Computed values

RPBE//rev-vdW-DF2 run on loss of one H atom from adsorbed CH3C(CH)C(CH2)(CH3)O to the Ru(0001) surface, leaving CH3C(C)C(CH2)(CH3)O* and H* finished: activation energy from the adsorbed reactant = 0.10 eV